CrAsSe [P213] by r2SCAN+rVV10 => largest local spin magnetic moment μ_spin 3.052 μB
LuRbFr2F6 [Fm-3m, No. 225] by HSE06 hybrid DFT => cell volume per atom 23 Å3/atom
Sn3BaO4 [P-62c, No. 190] by DFT (PBEsol) => G_Hill 21.68 GPa, E_Hill 55.36 GPa, elastic constant C11 54.08 GPa, elastic constant C12 33.67 GPa
AgPt2Mo [P4/mmm, No. 123], (110) surface, film thickness 5.9 Å by r2SCAN meta-GGA => workfunction 4.8 eV
chalcopyrite AgInSe2 [I-42d], Nb substituting for In, 1 in 8 by HSE06 hybrid DFT => computed widest band gap in the vicinity of the Fermi level 0.471 eV, computed energy gap between occupied and unoccupied states 0.302 eV, total magnetization of the cell 2 μB, largest local spin magnetic moment μ_spin 1.409 μB; vs expt.: undoped AgInSe2 (chalcopyrite, I-42d): band gap 1.24 eV (direct)
WNbS3Se [P21/m, No. 11], two-dimensional structure, layer number N = 1 by r2SCAN+rVV10+SOC (remark: doubtful: it includes the strain energy of another functional's geometry) => formation enthalpy -1.0 eV atom⁻¹
Al3Ga3In2Sb8 [P1, No. 1], neutral Ga-on-In antisite (Ga_In) (site 1 of 2), 32-atom host supercell by HSE06 hybrid DFT => average nearest-neighbor outward relaxation at the defect site -0.111 Å, maximum host-atom displacement Δr_max 0.127 Å
antifluorite Rb2O, (110) surface, film thickness 4.7 Å by TM => computed electronic band gap 0.7 eV
Zn2PN3 [Cmc21, No. 36], Sb atom occupying a N lattice site (Sb_N) (next to 1 P), 1 in every 18 substituted by DFT (PBEsol) => substitutional energy 5.7 eV
AlZn2Au2 [Cmc21, No. 36], (100) surface, film thickness 8.7 Å by HSE06 hybrid DFT => workfunction 4.6 eV
VAu8 [I4/mmm], (001) surface, 6.0 Å film by HSE12s (remark: not the ground state) => magnetic moment 0.3 Bohr magnetons per atom
IrGeSe [P21] by OFR2 (remark: doubtful) => harmonic average of the effective mass of holes over crystal directions 0.683 m_0